Boltzmann equation in r²SCAN gives Sr3UN4 (Fmm2) a fractional contribution of intermode tunnelling to κph at room temperature from the phonon Boltzmann equation in r2SCAN of 6 %, a BTE-calculated mean phonon thermal conductivity κph at room temperature using the r²SCAN functional of 4.84 W/m·K, a r2SCAN anisotropy ratio (max/min) of the lattice thermal conductivity κL at room temperature of 1.6, a κ_lat along the lowest-conductivity axis (T = 300 K, r²SCAN) of 3.80 W/m·K and a mean phonon Γ/ω (r2SCAN, 300 K) of 3.6 %.
r²SCAN+rVV10 gives Li3NbO4 (I-43m) (remark: with a line 88% as strong at 149 cm⁻¹) a position of the strongest Raman peak between 120 and 400 cm⁻¹ of 342 1/cm.
DFT (r2SCAN) gives dipotassium disilicate (Cc) a net magnetization of 0.0 Bohr magnetons per atom.
DFT (r2SCAN) gives Na2LiAu (Cmme) an α_sol (flat surface) of 18 %, a localised surface plasmon Q factor (−ε1/ε2) for 555 nm light of 3.38, a reflectivity at 555 nm of 84 %, a daylight transmittance at a film thickness of 10 nm of 66 % and a polarization contrast in reflectance at 555 nm of 17 points.
r²SCAN+rVV10 predicts that ordered Cs0.5Rb0.5F (Fm-3m) has a V/N of 21 Å³ per atom.
r²SCAN+rVV10 gives Tl4ZrS4 (P2_1/c) an E_f of -0.9 eV atom⁻¹.
DFT-PBEsol gives GaGe3Si6 (I-4m2) a net magnetization of 0.0 Bohr magnetons per atom.
DFT (r2SCAN) predicts that tantalum monoboride (I4_1/amd) has a net magnetization of 0.0 Bohr magnetons per atom.
DFT-PBE predicts that magnesium nitride chloride (R-3m) has a net magnetization of 0.0 Bohr magnetons per atom.
DFT (r2SCAN) gives CaThBe2Si2 (Pmma) (spin polarization neglected) a mass density of 5.04 g cm⁻³, a cohesive energy of the solid of 4.67 eV atom⁻¹ and an electronic density of states at the Fermi level N(EF) of 0.422 per eV per atom.
Boltzmann equation in PET-MAD, on a structure that the potential relaxed and DFT didn't gives reidite (zirconium(IV) silicate) (temperature: 300, grain: 20) a wave-like tunneling fraction of κL at room temperature from the Boltzmann transport equation with a machine learning potential of 2 %, a 4ph share of the total scattering rate of heat-carrying phonons at room temperature (phonon BTE with an ML potential) of 2 %, a Λ at κ_cum/κL = 0.5 (MLP-based phonon BTE, 300 K) of 44.4 nm and an orientationally averaged lattice thermal conductivity κ_lat with grain-boundary scattering (d = 20 nm, T = 300 K, ML potential, BTE) of 6.01 W/m·K.
DFT (r2SCAN) gives LiFeAl2 (P4/mmm) an E_f of -0.2 eV atom⁻¹.
rev-vdW-DF2 gives BeICl (I2_12_12_1) a V/N of 27 Å³ per atom.
QSGW predicts that PdAsP (C2) has an Eg^dir (QSGW) of 1.15 eV.
DFT (r2SCAN) predicts that Na3In(PO4)2 (P21/c) has a mass density of 3.74 g cm⁻³, a decomposition energy (negative if stable) of -14 meV per atom and a cohesive energy of the solid of 4.88 eV atom⁻¹.
DFT (r2SCAN) gives Tl4Al3Ge3O12I (P-43n) an E_f of -2.0 eV atom⁻¹.
r²SCAN, from the optical spectrum gives CaZnGe (P-6m2) a plasma frequency ωp of the free electrons of 2.20 eV.
DFT (r2SCAN) gives Na9Sn4 (P6_3/mmc) a net magnetization of 0.0 Bohr magnetons per atom.
DD-RSH-CAM with spin-orbit coupling gives NaAsS2 (Pm) a calculated minimum direct energy gap less the fundamental gap with the dielectric-dependent range-separated hybrid DD-RSH-CAM of 0.00 eV.
DFT (r2SCAN) gives Na2BaHgSb2 (P3m1) a modulus of rigidity of 17.7 GPa and a tensile modulus of 44.8 GPa.
a calculation of effective masses (r²SCAN on HSE06's structure, without spin-orbit coupling) gives silver orthothiophosphate (Pmn2_1) a lowest hole effective mass in any crystal direction of 0.56 m₀, a largest principal effective mass of holes of 1.86 m₀, a splitting between the top two valence bands at the VBM of 0.32 eV, a smallest splitting between the lowest and next conduction bands near the conduction band minimum of 0.96 eV, a closest approach in energy of the top valence band to the next lower band around the VBM of 0.28 eV and a larger of the average electron and hole effective masses in r2SCAN of 0.97 m₀.
DFT-PBE predicts that AcIrB (Cmce) has an E_f of -0.6 eV atom⁻¹.
DFT (r2SCAN) predicts that BaPdSb (P6_3/mmc) has a ρ(300 K) for 8 nm × 8 nm wire from r2SCAN of 35.0 uOhm cm.
DFT (r2SCAN) gives InGeTe3 (R-3) an electron band mass of 0.13 m₀.